Computed values

Crystal & Case & Method & Remark & Result \\
\hline
a-InGaZnO (In:Ga:Zn = 1:1:4) & Zn atom (bonded to 4 O at 1.92 to 2.09 Å), melt-quench model no. 1, without defects & r²SCAN & such values missed their lab check; a learned potential made the glass & ⁶⁷Zn NQCC (C_Q) 20.1 MHz; η$_{Q}$ 0.62 \\
a-InGaZnO (In:Ga:Zn = 1:1:2) & Zn atom (bonded to 4 O; 3.18 Å from the defect) at an O vacancy (charge +2; the missing O was bonded to 2 In and 2 Zn; nearest metals Zn at 1.7 Å, In at 2.6 Å, Ga at 3.0 Å, Zn at 3.1 Å and Zn at 3.2 Å) & HSE06 on r2SCAN geometries & such values missed their lab check; a learned potential made the glass; includes a lasting rearrangement of the glass & ⁶⁷Zn NQCC (C_Q) -29.9 MHz \\
a-InGaZnO (In:Ga:Zn = 2:2:1) & Zn atom (bonded to 4 O; 2.82 Å from the defect) at interstitial H (charge -1; as H on metal; nearest metals Ga at 1.6 Å, In at 2.7 Å, Zn at 2.8 Å, In at 3.1 Å and Ga at 3.5 Å) & r²SCAN & such values missed their lab check; a learned potential made the glass; usually not the lowest form at this charge; includes a lasting rearrangement of the glass & ⁶⁷Zn NQCC (C_Q) 16.3 MHz; η$_{Q}$ 0.77 \\
InGaZnO$_{4}$ (amorphous, quench rate = 3 K/ps) & Zn atom (bonded to 4 O; 2.73 Å from the defect) at an O vacancy holding one H (charge -1; as H on metal; the missing O was bonded to 2 In and 1 Zn; nearest metals In at 1.8 Å, In at 1.8 Å, Zn at 2.0 Å, Ga at 3.0 Å and Ga at 3.4 Å) & LAK on r2SCAN geometries & such values missed their lab check; a learned potential made the glass; metals trap two of the electrons, and in HSE06 such forms are almost never as stable as charge +1 & ⁶⁷Zn NQCC (C_Q) 35.2 MHz \\
amorphous In-Ga-Zn oxide (In:Ga:Zn = 5:1:3) & Zn atom (bonded to 4 O and 1 H; to 4 O without the defect; 1.99 Å from the defect) at an O vacancy holding two H (charge 0; as two H on metals; the missing O was bonded to 2 In and 1 Zn; nearest metals In at 2.1 Å, In at 2.1 Å, Zn at 2.2 Å, In at 3.2 Å and Zn at 3.2 Å) & HSE06 on r2SCAN geometries & such values missed their lab check; a learned potential made the glass & ⁶⁷Zn NQCC (C_Q) 17.5 MHz \\
amorphous In-Zn mixed oxide with a molar In-to-Zn ratio of 2:1 & Zn atom (bonded to 4 O; 3.59 Å from the defect) at an O vacancy (charge +2; the missing O was bonded to 1 In and 3 Zn; nearest metals Zn at 2.0 Å, Zn at 2.0 Å, Zn at 2.3 Å, In at 2.7 Å and In at 3.3 Å) & LAK on r2SCAN geometries & such values missed their lab check; a learned potential made the glass & ⁶⁷Zn NQCC (C_Q) 19.0 MHz \\
a-InGaZnO (In:Ga:Zn = 1:3:6) & Zn atom (bonded to 4 O at 1.88 to 2.02 Å), melt-quench model no. 4, without defects & r2SCAN with semicore states & such values missed their lab check; a learned potential made the glass & ⁶⁷Zn NQCC (C_Q) 13.8 MHz \\
amorphous In-Zn mixed oxide with a molar In-to-Zn ratio of 1:3 & Zn atom (bonded to 4 O; 3.48 Å from the defect) at interstitial H (charge -1; as H on metal; nearest metals Zn at 1.7 Å, Zn at 1.7 Å, Zn at 2.6 Å, Zn at 2.6 Å and Zn at 2.7 Å) & r²SCAN & such values missed their lab check; a learned potential made the glass; usually not the lowest form at this charge & ⁶⁷Zn NQCC (C_Q) 16.2 MHz; η$_{Q}$ 0.46 \\
amorphous In-Zn mixed oxide with a molar In-to-Zn ratio of 1:5 & Zn atom (bonded to 4 O at 1.93 to 2.00 Å) (the higher in coupling of 2 such), melt-quench model no. 2, without defects & r2SCAN with semicore states & such values missed their lab check; a learned potential made the glass & ⁶⁷Zn NQCC (C_Q) 15.8 MHz \\
a-InGaZnO (In:Ga:Zn = 1:3:2) & Zn atom (bonded to 4 O; 2.40 Å from the defect) at interstitial H (charge -1; as a hydroxyl; nearest metals Zn at 2.4 Å, Zn at 2.5 Å, Ga at 2.5 Å, Zn at 2.8 Å and In at 3.1 Å) & LAK on r2SCAN geometries & such values missed their lab check; a learned potential made the glass; metals trap two of the electrons, and in HSE06 such forms are almost never as stable as charge +1; includes a lasting rearrangement of the glass; the sign means little, as η is near 1 & ⁶⁷Zn NQCC (C_Q) 17.2 MHz \\
amorphous In-Ga-Zn oxide (In:Ga:Zn = 3:1:2) & Zn atom (neighbours O at 1.93, 1.98 and 2.01 Å; H at 1.68 Å; nearest metal In at 2.98 Å; 1.68 Å from the defect) at interstitial H (charge -1; as H on metal; nearest metals Zn at 1.7 Å, In at 1.9 Å, Ga at 2.4 Å, Zn at 3.2 Å and In at 3.3 Å) & r²SCAN & such values missed their lab check; a learned potential made the glass; usually not the lowest form at this charge; the sign means little, as η is near 1 & ⁶⁷Zn NQCC (C_Q) -14.9 MHz; η$_{Q}$ 0.90 \\
amorphous Ga-Zn mixed oxide with a molar Ga-to-Zn ratio of 1:5 & Zn atom (bonded to 4 O; 2.78 Å from the defect) at interstitial H (charge -1; as H on metal; nearest metals Zn at 1.6 Å, Zn at 1.7 Å, Zn at 2.2 Å, Zn at 2.8 Å and Zn at 3.2 Å) & LAK on r2SCAN geometries & such values missed their lab check; a learned potential made the glass; usually not the lowest form at this charge; includes a lasting rearrangement of the glass; the sign means little, as η is near 1 & ⁶⁷Zn NQCC (C_Q) 21.5 MHz \\
a-InGaZnO (In:Ga:Zn = 2:1:2) & Zn atom (bonded to 4 O at 1.91 to 2.02 Å), melt-quench model no. 2, without defects & r²SCAN & such values missed their lab check; a learned potential made the glass & ⁶⁷Zn NQCC (C_Q) 26.0 MHz; η$_{Q}$ 0.38 \\
a-InGaZnO (In:Ga:Zn = 4:2:3) & Zn atom (bonded to 4 O at 1.95 to 2.01 Å), melt-quench model no. 6, without defects & r2SCAN with semicore states & such values missed their lab check; a learned potential made the glass & ⁶⁷Zn NQCC (C_Q) 11.3 MHz \\
a-InGaZnO (In:Ga:Zn = 2:1:1) & Zn atom (bonded to 4 O; 3.53 Å from the defect) at interstitial H (charge +1; as a hydroxyl; nearest metals Zn at 2.4 Å, In at 2.6 Å, Zn at 2.6 Å, Ga at 2.7 Å and In at 2.8 Å) & r²SCAN & such values missed their lab check; a learned potential made the glass; includes a lasting rearrangement of the glass & ⁶⁷Zn NQCC (C_Q) -13.8 MHz; η$_{Q}$ 0.77 \\
a-InGaZnO (In:Ga:Zn = 4:1:1) & Zn atom (bonded to 4 O; 3.74 Å from the defect) at an O vacancy holding two H (charge +2; as one H on metal and a hydroxyl; the missing O was bonded to 3 In and 1 Ga; nearest metals In at 2.2 Å, In at 2.2 Å, In at 2.3 Å, Ga at 2.4 Å and In at 3.1 Å) & r²SCAN & such values missed their lab check; a learned potential made the glass & ⁶⁷Zn NQCC (C_Q) 21.4 MHz; η$_{Q}$ 0.79 \\
amorphous Ga-Zn mixed oxide with a molar Ga-to-Zn ratio of 1:2 & Zn atom (bonded to 4 O; 3.33 Å from the defect) at an O vacancy holding two H (charge +2; as one H on metal and a hydroxyl; the missing O was bonded to 1 Ga and 3 Zn; nearest metals Ga at 1.9 Å, Zn at 1.9 Å, Zn at 2.1 Å, Zn at 2.8 Å and Zn at 3.3 Å) & r²SCAN & such values missed their lab check; a learned potential made the glass; the sign means little, as η is near 1 & ⁶⁷Zn NQCC (C_Q) 17.2 MHz; η$_{Q}$ 0.94 \\
amorphous In-Zn mixed oxide with a molar In-to-Zn ratio of 1:1 & Zn atom (bonded to 4 O; 3.46 Å from the defect) at an O vacancy holding one H (charge +1; as H on metal; the missing O was bonded to 2 In and 1 Zn; nearest metals Zn at 1.9 Å, In at 1.9 Å, In at 2.1 Å, Zn at 3.4 Å and Zn at 3.5 Å) & LAK on r2SCAN geometries & such values missed their lab check; a learned potential made the glass & ⁶⁷Zn NQCC (C_Q) 24.2 MHz \\
a-InGaZnO (In:Ga:Zn = 3:1:1) & Zn atom (bonded to 4 O; 3.85 Å from the defect) at interstitial H (charge -1; as H on metal; nearest metals In at 1.9 Å, In at 2.1 Å, In at 2.9 Å, In at 3.2 Å and In at 3.7 Å) & LAK on r2SCAN geometries & such values missed their lab check; a learned potential made the glass; usually not the lowest form at this charge; includes a lasting rearrangement of the glass; the sign means little, as η is near 1 & ⁶⁷Zn NQCC (C_Q) 8.4 MHz \\
amorphous Ga-Zn mixed oxide with a molar Ga-to-Zn ratio of 1:1 & Zn atom (bonded to 4 O at 1.87 to 2.10 Å), melt-quench model no. 2, without defects & LAK on r2SCAN geometries & such values missed their lab check; a learned potential made the glass & ⁶⁷Zn NQCC (C_Q) -31.1 MHz \\
amorphous In-Ga-Zn oxide (In:Ga:Zn = 5:1:6) & Zn atom (bonded to 4 O; 2.85 Å from the defect) at interstitial H (charge -1; as a hydroxyl; nearest metals Zn at 2.3 Å, Zn at 2.4 Å, Zn at 2.8 Å, Zn at 2.8 Å and In at 2.8 Å) & r²SCAN & such values missed their lab check; a learned potential made the glass; it may ionize in a larger cell; metals trap two of the electrons, and in HSE06 such forms are almost never as stable as charge +1; includes a lasting rearrangement of the glass & ⁶⁷Zn NQCC (C_Q) -20.0 MHz; η$_{Q}$ 0.70 \\